amorphous germanium-selenium (21 at.% Ge and 79 at.% Se)
functional: r2SCAN with HSE06's shift
remark: a learned potential made the glass
refractive index at 1550 nm: 2.452

amorphous silver-silicon-sulfur (16 at.% Ag, 26 at.% Si and 58 at.% S)
functional: r2SCAN with HSE06's shift
remark: a learned potential made the glass
refractive index at 1550 nm: 2.198

amorphous silicon-antimony-tellurium-sulfur (9 at.% Si, 60 at.% Sb, 7 at.% Te and 24 at.% S)
functional: r2SCAN with HSE06's shift
remark: a learned potential made the glass
refractive index at 1550 nm: 5.031

amorphous As40Te33Se27
functional: r2SCAN with HSE06's shift
remark: a learned potential made the glass
refractive index at 1550 nm: 3.668

amorphous germanium-tellurium-selenium (8 at.% Ge, 42 at.% Te and 50 at.% Se)
functional: r2SCAN with HSE06's shift
remark: a learned potential made the glass
refractive index at 1550 nm: 3.695

amorphous As5S85Se10
functional: r2SCAN with HSE06's shift
remark: a learned potential made the glass
refractive index at 1550 nm: 2.129

amorphous gallium-germanium-selenium (26 at.% Ga, 40 at.% Ge and 34 at.% Se)
functional: r2SCAN with HSE06's shift
remark: a learned potential made the glass
refractive index at 1550 nm: 3.691

amorphous germanium-arsenic-selenium (45 at.% Ge, 6 at.% As and 49 at.% Se)
functional: r2SCAN with HSE06's shift
remark: a learned potential made the glass
refractive index at 1550 nm: 3.412

amorphous Ge20Se41Te39
functional: r2SCAN with HSE06's shift
remark: a learned potential made the glass
refractive index at 1550 nm: 3.303

amorphous Ge16Sb5Se50Te29
functional: r2SCAN with HSE06's shift
remark: a learned potential made the glass
refractive index at 1550 nm: 3.141

amorphous germanium-arsenic-tellurium-selenium (23 at.% Ge, 29 at.% As, 9 at.% Te and 39 at.% Se)
functional: r2SCAN with HSE06's shift
remark: a learned potential made the glass
refractive index at 1550 nm: 3.083

amorphous Ge14Se48Te38
functional: r2SCAN with HSE06's shift
remark: a learned potential made the glass
refractive index at 1550 nm: 3.373

amorphous germanium-antimony-selenium-sulfur (7 at.% Ge, 23 at.% Sb, 20 at.% Se and 50 at.% S)
functional: r2SCAN with HSE06's shift
remark: a learned potential made the glass
refractive index at 1550 nm: 2.613

amorphous arsenic-selenium (46 at.% As and 54 at.% Se)
functional: r2SCAN with HSE06's shift
remark: a learned potential made the glass
refractive index at 1550 nm: 2.915

amorphous silicon-arsenic-tellurium (15 at.% Si, 21 at.% As and 64 at.% Te)
functional: r2SCAN with HSE06's shift
remark: a learned potential made the glass
refractive index at 1550 nm: 3.552

amorphous Ge41Te59
functional: r2SCAN with HSE06's shift
remark: a learned potential made the glass
refractive index at 1550 nm: 4.578

amorphous germanium-antimony-selenium-sulfur (10 at.% Ge, 28 at.% Sb, 57 at.% Se and 5 at.% S)
functional: r2SCAN with HSE06's shift
remark: a learned potential made the glass
refractive index at 1550 nm: 2.907

amorphous Ge₄TeS₅
functional: r2SCAN with HSE06's shift
remark: a learned potential made the glass
refractive index at 1550 nm: 2.712

amorphous arsenic-antimony-selenium-sulfur (12 at.% As, 50 at.% Sb, 16 at.% Se and 22 at.% S)
functional: r2SCAN with HSE06's shift
remark: a learned potential made the glass
refractive index at 1550 nm: 4.342

amorphous As50Sb9Sn9Te32
functional: r2SCAN with HSE06's shift
remark: a learned potential made the glass
refractive index at 1550 nm: 5.116

amorphous germanium-tellurium (13 at.% Ge and 87 at.% Te)
functional: r2SCAN with HSE06's shift
remark: a learned potential made the glass
refractive index at 1550 nm: 4.818

amorphous Sb30Ge13Se57
functional: r2SCAN with HSE06's shift
remark: a learned potential made the glass
refractive index at 1550 nm: 3.224

amorphous Si30Te50S20
functional: r2SCAN with HSE06's shift
remark: a learned potential made the glass
refractive index at 1550 nm: 2.659

amorphous germanium-tellurium-sulfur (46 at.% Ge, 5 at.% Te and 49 at.% S)
functional: r2SCAN with HSE06's shift
remark: a learned potential made the glass
refractive index at 1550 nm: 2.939